Computed values

CrLiKO4 (I-4), Ta substitutional on Cr, 1 in 4
functional: r2SCAN+rVV10
remark: doubtful: the cell's symmetry or starting geometry may have kept it from a lower structure
largest spin moment on one atom: 0.234 μB

Ta2VO6 (C2/m), Cl substituting for O (next to 1 Ta), 1 in 24
functional: DFT-HSE06
largest spin moment on one atom: 2.436 μB